Computed values

1. orthorhombic Ga2YZn2 in Fmmm, orthorhombic: PBEsol density of states within about 0.4 eV of the Fermi level 0.254 states/eV per atom
2. TaWMo2S8 in P3m1, +1.5% biaxial strain in the (0001) plane, other dimensions held: r²SCAN+D3(BJ) density of states within about 0.4 eV of the Fermi level 0.179 states/eV per atom, energy relative to the unstrained cell 7.250 meV/atom, mean in-plane stress, positive in tension 4.188 GPa
3. hexagonal FeGa3IrTi3 in P-6, hexagonal: HSE06 density of states within about 0.4 eV of the Fermi level 0.412 states/eV per atom, shear modulus (Hill average) 82.28 GPa, Young's modulus (Hill average) 210.9 GPa, highest zone-centre vibration of the computed cell 312.6 cm⁻¹, energy of mixing from Ti3Ir2Ga3 and Ti3Fe2Ga3 in the P-62m structure -24.17 meV/atom, Poisson's ratio (Hill average) 0.282
4. TaAsSe in Pbcm: HSE06 density of states within about 0.4 eV of the Fermi level 0.380 states/eV per atom
5. SrNiRuSi2 in F222: rSCAN density of states within about 0.4 eV of the Fermi level 0.394 states/eV per atom
6. V2Ni in C2/m: SG4 density of states within about 0.4 eV of the Fermi level 1.047 states/eV per atom
7. orthorhombic Ge5Si3W4 in Imm2, orthorhombic: vdW-DF3-opt1 density of states within about 0.4 eV of the Fermi level 0.221 states/eV per atom, energy of mixing from WSi2 and WGe2 in the I4/mmm structure 19.13 meV/atom
8. TaVN2 in P321: SG4 density of states within about 0.4 eV of the Fermi level 0.285 states/eV per atom
9. tetragonal Ag4Au3Bi4Cu in I-42m, tetragonal: HSE06 density of states within about 0.4 eV of the Fermi level 0.271 states/eV per atom
10. Al6TeSe5 in C2/m: LDA density of states within about 0.4 eV of the Fermi level 0.386 states/eV per atom, energy of mixing from AlTe and AlSe in the Fm-3m structure 10.58 meV/atom
11. orthorhombic Au2CuNb3Zn6 in Cmmm, orthorhombic, -3.6% strain applied along the [010] axis: PBEsol density of states within about 0.4 eV of the Fermi level 0.416 states/eV per atom, uniaxial stress, positive in tension -3.162 GPa
12. VCo5 in Cmmm: r²SCAN+rVV10 (remark: doubtful) density of states within about 0.4 eV of the Fermi level 0.863 states/eV per atom, spin polarisation near the Fermi level -57.52 %, largest spin moment on one atom 1.796 μB
13. triclinic Au6Bi2In3Sb in P1, triclinic: r2SCAN density of states within about 0.4 eV of the Fermi level 0.366 states/eV per atom, highest zone-centre vibration of the computed cell 130.2 cm⁻¹
14. rhombohedral Pd2PtSe6 in R-3, rhombohedral: LDA density of states within about 0.4 eV of the Fermi level 0.383 states/eV per atom
15. monoclinic MoNb3 in C2/m, monoclinic: PBEsol density of states within about 0.4 eV of the Fermi level 1.003 states/eV per atom, highest zone-centre vibration of the computed cell 241.0 cm⁻¹
16. monoclinic Nb3S8Ti in C2/m, monoclinic: r²SCAN+D3(BJ) density of states within about 0.4 eV of the Fermi level 0.500 states/eV per atom